{"formula": "ZnYAsO", "sg": "R3̄m, No. 166", "case": "(112̄0) slab, 5.9 Å thick", "xc": "PBEsol", "specific surface energy [J/m^2]": 0.91}
{"formula": "Sn₂Ti₆O", "sg": "Fm3̄m, No. 225", "case": "(111) slab, 9.5 Å thick", "xc": "PBEsol", "specific surface energy [J/m^2]": 1.77}
{"formula": "Ti₃Nb₂C₅", "sg": "C2/m, No. 12", "case": "(100) slab, 8.9 Å thick", "xc": "r2SCAN", "specific surface energy [J/m^2]": 3.87}
{"formula": "Na₅HCl₄", "sg": "I4/mmm, No. 139", "case": "(100) slab, 5.9 Å thick", "xc": "PBEsol", "specific surface energy [J/m^2]": 0.36}
{"formula": "Ni₅Ru₄V₄", "sg": "I4/m, No. 87", "case": "(100) slab, 9.2 Å thick", "xc": "PBEsol", "specific surface energy [J/m^2]": 3.12}
{"formula": "FeMnB₂", "sg": "Amm2, No. 38", "case": "(010) slab, 8.7 Å thick", "xc": "MS-PBEl", "remark": "doubtful: it includes the strain energy of another functional's geometry", "specific surface energy [J/m^2]": 3.19}
{"formula": "Pd5Ag2", "sg": "C2/c", "case": "(001) surface, 10.7 Å film", "xc": "EAM (force field)", "specific surface energy [J/m^2]": 1.61}
{"formula": "BiCaO₂I", "sg": "I4mm, No. 107", "case": "(100) slab, 6.0 Å thick", "xc": "PBEsol", "specific surface energy [J/m^2]": 0.84}
{"formula": "InAgRbCl₆", "sg": "C2, No. 5", "case": "(100) slab, 6.9 Å thick", "xc": "r2SCAN", "specific surface energy [J/m^2]": 0.14}
{"formula": "Zn₂Ag₂Sr", "sg": "P4/nmm, No. 129", "case": "(100) slab, 6.7 Å thick", "xc": "r2SCAN", "specific surface energy [J/m^2]": 0.78}
{"formula": "NbTbO₄", "sg": "C2/c, No. 15", "case": "(010) slab, 5.5 Å thick", "xc": "PBEsol", "specific surface energy [J/m^2]": 1.29}
{"formula": "Ga₂In₃PSb₄", "sg": "Imm2, No. 44", "case": "(100) slab, 6.6 Å thick", "xc": "HSE06", "remark": "doubtful: it includes the strain energy of another functional's geometry", "specific surface energy [J/m^2]": 0.47}
{"formula": "SnPd₅", "sg": "Cmmm, No. 65", "case": "(100) slab, 8.0 Å thick", "xc": "PBEsol", "specific surface energy [J/m^2]": 1.64}
{"formula": "CaPd2In7", "sg": "I4/mmm", "case": "(100) surface, 4.6 Å film", "xc": "HSE06", "remark": "doubtful: it includes the strain energy of another functional's geometry", "specific surface energy [J/m^2]": 0.76}
{"formula": "InLaO", "sg": "P4/nmm, No. 129", "case": "(100) slab, 8.1 Å thick", "xc": "r2SCAN", "specific surface energy [J/m^2]": 0.69}
{"formula": "Ni₃PdPt₂", "sg": "P3m1, No. 156", "case": "(112̄0) slab, 6.7 Å thick", "xc": "PBEsol", "specific surface energy [J/m^2]": 2.25}
{"formula": "SrMg2InSn", "sg": "I4mm", "case": "(100) surface, 11.7 Å film", "xc": "PET-MAD-S 1.6 (machine-learned potential)", "specific surface energy [J/m^2]": 0.84}
{"formula": "CoBaF₆", "sg": "R3̄m, No. 166", "case": "(112̄0) slab, 3.6 Å thick", "xc": "PBEsol", "remark": "doubtful", "specific surface energy [J/m^2]": 0.25}
{"formula": "Pb₃Au", "sg": "I4̄2m, No. 121", "case": "(101) slab, 8.0 Å thick", "xc": "r2SCAN", "remark": "doubtful: it includes the strain energy of another functional's geometry", "specific surface energy [J/m^2]": 0.41}
{"formula": "wurtzite CdO", "case": "(101̄0) slab, 12.6 Å thick", "xc": "PBEsol", "specific surface energy [J/m^2]": 0.80, "lab value": "CdO (Fm-3m): mean surface energy 0.5 J/m² (rough surface enthalpy from heat of dissolution of powder, heat of solution calorimetry)"}
{"formula": "TiSc₄N₄", "sg": "I4/m, No. 87", "case": "(100) slab, 3.5 Å thick", "xc": "PET-OMat-S (machine-learned potential)", "specific surface energy [J/m^2]": 1.56}
{"formula": "Ir₂Si", "sg": "Pnma, No. 62", "case": "(001) slab, 11.5 Å thick", "xc": "r²SCAN+SOC", "specific surface energy [J/m^2]": 2.13}
{"formula": "VNbB", "sg": "I4/mmm, No. 139", "case": "(001) slab, 13.0 Å thick", "xc": "HSE06", "remark": "doubtful: it includes the strain energy of another functional's geometry", "specific surface energy [J/m^2]": 3.29}
{"formula": "Co₅Mn", "sg": "P4/mmm, No. 123", "case": "(110) slab, 10.3 Å thick", "xc": "PBEsol", "remark": "doubtful", "specific surface energy [J/m^2]": 2.95}
{"formula": "ordered AlP₀.₅As₀.₅", "sg": "P6̄m2, No. 187", "case": "(112̄0) slab, 7.3 Å thick", "xc": "LDA", "remark": "doubtful: it includes the strain energy of another functional's geometry", "specific surface energy [J/m^2]": 0.80}
{"formula": "AlScGe", "sg": "C2/m, No. 12", "case": "(100) slab, 16.4 Å thick", "xc": "HSE12+SOC", "remark": "doubtful: it includes the strain energy of another functional's geometry", "specific surface energy [J/m^2]": 1.02}
{"formula": "BaCa4Te5", "sg": "C2/m", "case": "(110) surface, 8.6 Å film", "xc": "PBEsol+D3", "remark": "doubtful: it includes the strain energy of another functional's geometry", "specific surface energy [J/m^2]": 0.89}
{"formula": "CdKRbO₂", "sg": "I4mm, No. 107", "case": "(110) slab, 5.6 Å thick", "xc": "r2SCAN", "specific surface energy [J/m^2]": 0.19}
{"formula": "HgPb₂S₃", "sg": "C2/m, No. 12", "case": "(100) slab, 18.0 Å thick", "xc": "r2SCAN", "specific surface energy [J/m^2]": 0.37}
{"formula": "LuLi₂KSb₂", "sg": "P3̄m1, No. 164", "case": "(112̄0) slab, 11.5 Å thick", "xc": "HSEsol", "remark": "doubtful: it includes the strain energy of another functional's geometry", "specific surface energy [J/m^2]": 0.54}
{"formula": "PtCo₄Fe", "sg": "P6/mmm, No. 191", "case": "(101̄0) slab, 10.4 Å thick", "xc": "MACE-MPA-0 (machine-learned potential)", "specific surface energy [J/m^2]": 2.23}
{"formula": "Al₆Cu₅Ni", "sg": "Cmmm, No. 65", "case": "(010) slab, 6.2 Å thick", "xc": "MACE-MPA-0 (machine-learned potential)", "specific surface energy [J/m^2]": 0.96}